cesium silver bismuth chloride double perovskite by r2SCAN+rVV10 => calculated density 4.29 g cm⁻³, energy relative to competing phases -16 meV atom⁻¹, cohesion energy 3.16 eV atom⁻¹
orthorhombic Co₂FeY₂ in Immm by r2SCAN => calculated density 6.46 g cm⁻³, energy relative to competing phases 56 meV atom⁻¹, cohesion energy 4.55 eV atom⁻¹, total density of states (TDOS) at EF 0.65 per eV per atom
monoclinic Ca₂BN in P2₁/c by r2SCAN => calculated density 2.30 g cm⁻³, energy relative to competing phases 115 meV atom⁻¹, cohesion energy 4.51 eV atom⁻¹, total density of states (TDOS) at EF 0.23 per eV per atom
orthorhombic InRh₂Ca₆ in Immm by r2SCAN => calculated density 3.68 g cm⁻³, energy relative to competing phases 9 meV atom⁻¹, cohesion energy 3.26 eV atom⁻¹, total density of states (TDOS) at EF 0.30 per eV per atom